At the PBEsol + non-self-consistent spin-orbit coupling on rescaled r2SCAN geometries level, an isolated [100] wire in vacuum, 1.09 nm in diameter, of Pt2Si (diplatinum silicide) (I4/mmm) (periodic Pt16Si8 cell of 24 atoms, current parallel to the wire, at 300 K) (remark: not checked against measurements) shows a ballistic conductance G_b of 6.56 G₀, a Sharvin conductance per unit cross section G_Sh/A of 0.544 ×10¹⁵ S/m², a Sharvin conductance per unit area relative to the bulk value of 1.13 and a conductivity normalised by its bulk value at the same constant τ of 0.535. According to LAK on r2SCAN geometries, a Zn atom (bonded to 5 O; 2.88 Å from the defect) at an O vacancy (charge +2; the missing O was bonded to 4 Zn; nearest metals Zn at 2.5 Å, Zn at 2.6 Å, Zn at 2.6 Å, Zn at 2.9 Å and Zn at 3.0 Å) in a-InGaZnO (In:Ga:Zn = 5:1:6) (remark: such values missed their lab check; a learned potential made the glass) has an electric quadrupole interaction constant C_Q(⁶⁷Zn) of 24.2 MHz. At the r2SCAN level, one H atom captured in an O vacancy in a-InSiZnO_x (In:Si:Zn = 3:1:2) (charge -1, H coordinated by Zn at 1.58 Å and In at 2.03 Å, nearest-neighbour O of H at 2.48 Å) (remark: a learned potential made the glass; this method's wavenumbers just missed their lab check) shows a highest harmonic vibrational frequency of H of 1829 1/cm and a q_Bader(H) of -0.48 e. According to PBEsol, the band of the O-H stretch of hydrogen-bonded OH bonded to Si (one mode per cell) at the reacting site before the step O-HfCl3* + N2H4 → O-HfCl2(NHNH2)* + HCl (earlier: HfCl4 binds at O-H and loses Cl as HCl) on (101)-oriented alpha-cristobalite SiO2 with 4.9 Q3 Si-OH surface sites per nm² (1.6 nm² surface cell) (remark: not checked against measurements) has an IR intensity per cell with the field normal to the surface of 130 km/mol. According to rev-vdW-DF2, La(iPr-guan)3(s) (molecular crystal, SG C2/c, 4 f.u./primitive cell, hypothetical packing modeled on the Nd analog) has a volumetric mass density of 1.261 g/cm^3 and a unit-cell length along the unique axis of 12.713 angstrom. According to r2SCAN with HSE06 band edges + a polaron self-interaction correction, a Na-for-Zn substitution in ordered Mg0.5Zn0.5O (Pmc2_1) (chemically ordered alloy, growth conditions giving the lowest formation energy, Δμ(Na) = -1.72 eV, Δμ(Zn) = -2.18 eV with respect to elemental Na and Zn) (remark: the host itself is unstable; the chemical potentials are unsure; not checked against measurements) has a formation energy in the 0 charge state with the Fermi level at the valence band maximum of 1.89 eV. At the r2SCAN molecular dynamics level, a lattice Ga atom given an initial recoil energy in GaP (gallium(III) phosphide) (F-43m) (primary knock-on atom with 4 bonds to phosphorus, 0 K simulation cell of 144 atoms, launched roughly 3° off [111] and 3° from head-on toward a bonded neighbor, launch line passing 0.1 Å from the phosphorus atom 2.4 Å ahead) (remark: not checked against measurements) shows a displacement threshold T_d for residual damage of any type of 13.7 eV and a displacement threshold energy E_d for creating a Frenkel pair of any atom of 13.7 eV. At the optB88-vdW on rev-vdW-DF2 geometries level, an ordered monolayer of the phosphonic acid C4H11O3P (R-PO(OH)2 → RPO3H* + ½ H2, R = butyl) on bare Al(111) surface (areal density 4.15 nm⁻², 2-molecule supercell) (remark: not checked against measurements; a thicker slab binds a little more weakly) shows a grafting energy per molecule from the vapour onto the ungrafted surface (favourable when negative) of -3.08 eV. At the LAK on r2SCAN geometries level, an O atom (neighbours Ga at 1.86 Å (which has 5 O), Ga at 1.91 Å (4 O), Ga at 1.97 Å (6 O); 2.93 Å from the defect) at an O vacancy with one H 3.3 Å away (charge 0; as H on metal; the missing O was bonded to 3 Ga; the metals nearest to the vacant site are Ga at 1.4 Å, Ga at 1.8 Å, Ga at 2.2 Å, Ga at 3.2 Å and Ga at 3.6 Å) in indium gallium oxide (amorphous, 1 In per 5 Ga) (remark: not checked against measurements; a learned potential made the glass; this form is never the stable one in HSE06) shows a contact hyperfine parameter for O-17 of -44.2 MHz, a smallest-magnitude ¹⁷O A-tensor principal component of -31.7 MHz, an intermediate-magnitude principal value of the ¹⁷O hyperfine tensor of -31.9 MHz and a principal value of A(¹⁷O) with the largest magnitude of -69.1 MHz. According to rev-vdW-DF2, the reaction AlCl3* → AlCl2* + Cl* on Al/Co-terminated CoAl(110) precovered with 6.6 CO per nm² (0.91 nm² cell) (remark: the saddle has no imaginary mode on a rigid slab; the layer rearranges into a higher form than its reference, and a lower one may exist) has an Al-Cl separation at the saddle point for the dissociating bond of 4.19 angstrom, a net charge on the adsorbate at the saddle point (Bader partitioning) of -0.27 e and a zero-point vibrational energy correction to the forward reaction barrier of -0.01 eV. At the HISS level, N_O point defect close to the interface of amorphous HfO2 on amorphous InGa3Zn2O8 (0.1 Å into the amorphous InGa3Zn2O8 from interface 1, at a site bonded to 2 Hf + 1 In, Fermi level at the VBM of amorphous InGa3Zn2O8, against N2 molecules and O2 molecules) (remark: one site in one model; includes a wider rearrangement of the stack; not converged with the cell's size; not checked against measurements) shows a formation energy (q = +5) of -11.29 eV, a formation energy (q = +4) of -8.97 eV, a formation energy (q = +3) of -5.91 eV, a formation energy (q = +2) of -2.43 eV and a formation energy (q = -1) of 7.79 eV. At the HSE06-D3(BJ) on r2SCAN+rVV10 geometries level, one Si atom on isolated single-layer h-BN with a tetravacancy of one N and its three neighbours, functionalized with 6 H atoms, one on each rim atom (at the maximum of the minimum-energy path through the sheet) shows a computed occupied–unoccupied gap at the Brillouin-zone centre (74-atom periodic sheet) of 1.57 eV.